Calculated properties

MEAM (force field) run on PdNi2 (P-3m1) finished: volume = 12.5 Å³/atom
DFT (PBEsol) run on Ta2W intermetallic (Fmmm), (100) face, 9.7 Å film finished: surface energy = 3.42 J/m2
DFT (PBE) run on Ba5Al5Pb intermetallic (P-6m2), neutral Ba-site vacancy (V_Ba) (14-fold site), 33-atom cell finished: mean outward shift of the defect site's first shell of neighbours = -0.124 Å, largest shift of a host atom = 0.626 Å
DFT (PBE) run on Ga4Al3Zn intermetallic (Cm) finished: density = 4.493 g/cm³, mean distance to the nearest neighbour = 2.524 Å, lattice constant a = 12.12 Å, lattice constant b = 4.292 Å, lattice constant c = 7.986 Å, β of the conventional cell = 130.8 °